Computed values

| formula | space group | case | functional | remark | A_iso(¹⁷⁷Hf) [MHz] | ¹⁷⁷Hf anisotropic hyperfine parameter b (A∥ = a + 2b) [MHz] |
|---|---|---|---|---|---|---|
| hafnon (HfSiO4) | - | hafnium vacancy, charge -3, spin 1/2, about Cs symmetry, nucleus: Hf with 8 O at 2.11 to 2.26 Å, 4.56 Å from the atom with the most spin | DD-PBE0 on HSE06 geometries | this charge is never the stable one; the isotropic part lacks core polarization | -1.46 | -0.06 |
| ordered Hf0.5Zr0.5O2 | Pc | oxygen interstitial adjacent to a hydrogen interstitial, polar orthorhombic phase, Hf and Zr in alternate (001) planes, charge 0, spin 1/2, about C1 symmetry, nucleus: Hf with 7 O at 2.02 to 2.25 Å, 2.08 Å from the atom with the most spin | r²SCAN on HSE06 geometries | this charge is never the stable one; the isotropic part lacks core polarization | -21.9 | -0.56 |
| baddeleyite-type HfO2 | - | nitrogen interstitial adjacent to a nitrogen interstitial, charge -1, spin 1/2, about Ci symmetry, nucleus: Hf with 7 O at 2.09 to 2.35 Å and 2 N at 2.12 to 2.82 Å, 2.12 Å from the atom with the most spin, mean of 2 alike | r²SCAN on HSE06 geometries | hardly checked against measurements for such a metal; the orbital term is left out, and may be large; the isotropic part lacks core polarization | 101 | 10.4 |